DFT results

| crystal | symmetry | method | result |
|---|---|---|---|
| Sr2Sc2Bi2As | No. 139 | r2SCAN+rVV10 | field gradient Vzz (Sr) -6.49 ×10²¹ V/m²; field gradient's asymmetry (Sr) 0.00; quadrupole coupling size (Sr) 47.9 MHz; highest NQR line (Sr) 7.98 MHz; field gradient Vzz (Sc) -8.78 ×10²¹ V/m²; field gradient's asymmetry (Sc) 0.30 |
| V2Pd8Cu | No. 71 | DFT (r2SCAN) | field gradient Vzz (V) 0.94 ×10²¹ V/m²; field gradient's asymmetry (V) 0.34; quadrupole coupling size (V) 1.18 MHz; highest NQR line (V) 0.250 MHz; field gradient Vzz (Cu) 1.47 ×10²¹ V/m²; field gradient's asymmetry (Cu) 0.77 |
| ZrTa5Nb4 | No. 123 | DFT (r2SCAN) | field gradient Vzz (Zr) -5.43 ×10²¹ V/m²; field gradient's asymmetry (Zr) 0.00; quadrupole coupling size (Zr) 23.1 MHz; highest NQR line (Zr) 6.94 MHz |
| CsRb4CuO2Se | No. 123 | r2SCAN+rVV10 | field gradient Vzz (O) 5.22 ×10²¹ V/m²; field gradient's asymmetry (O) 0.00; quadrupole coupling size (O) 3.23 MHz; highest NQR line (O) 0.970 MHz; field gradient Vzz (Se) 2.17 ×10²¹ V/m²; field gradient's asymmetry (Se) 0.00 |
| SrCu4Al6 | No. 187 | DFT (r2SCAN) | field gradient Vzz (Sr) -3.45 ×10²¹ V/m²; field gradient's asymmetry (Sr) 0.00; quadrupole coupling size (Sr) 25.5 MHz; highest NQR line (Sr) 4.25 MHz |
| La6AlSb2 | No. 189 | r2SCAN+rVV10 | field gradient Vzz (Al) -1.82 ×10²¹ V/m²; field gradient's asymmetry (Al) 0.00; quadrupole coupling size (Al) 6.45 MHz; highest NQR line (Al) 1.94 MHz; field gradient Vzz (Sb) 2.66 ×10²¹ V/m²; field gradient's asymmetry (Sb) 0.00 |
| La2Pt3CuGe4 | No. 115 | DFT (r2SCAN) | field gradient Vzz (La) 4.00 ×10²¹ V/m²; field gradient's asymmetry (La) 0.64; quadrupole coupling size (La) 19.9 MHz; highest NQR line (La) 4.09 MHz; field gradient Vzz (Cu) -0.32 ×10²¹ V/m²; field gradient's asymmetry (Cu) 0.00 |
| SrSn3 | No. 99 | DFT (r2SCAN) | field gradient Vzz (Sr) -0.30 ×10²¹ V/m²; field gradient's asymmetry (Sr) 0.00; quadrupole coupling size (Sr) 2.25 MHz; highest NQR line (Sr) 0.375 MHz |
| SrLaTiO4 | No. 39 | r2SCAN+U | field gradient Vzz (Sr) -5.84 ×10²¹ V/m²; field gradient's asymmetry (Sr) 0.53; quadrupole coupling size (Sr) 43.1 MHz; highest NQR line (Sr) 7.01 MHz; field gradient Vzz (La) -14.9 ×10²¹ V/m²; field gradient's asymmetry (La) 0.56 |
| Nb3Mn8Ga | No. 156 | DFT (r2SCAN) | field gradient Vzz (Ga) -2.98 ×10²¹ V/m²; field gradient's asymmetry (Ga) 0.95; quadrupole coupling size (Ga) 12.3 MHz; highest NQR line (Ga) 7.02 MHz |
| C12H8Br2N2O2 | P21/c | r2SCAN+rVV10 | field gradient Vzz (O) 24.1 ×10²¹ V/m²; field gradient's asymmetry (O) 0.55; quadrupole coupling size (O) 14.9 MHz; highest NQR line (O) 4.25 MHz; field gradient Vzz (N) -6.13 ×10²¹ V/m²; field gradient's asymmetry (N) 0.71 |
| Ti3TaC4 | No. 65 | DFT (r2SCAN) | field gradient Vzz (Ta) 1.51 ×10²¹ V/m²; field gradient's asymmetry (Ta) 0.47; quadrupole coupling size (Ta) 116 MHz; highest NQR line (Ta) 24.3 MHz |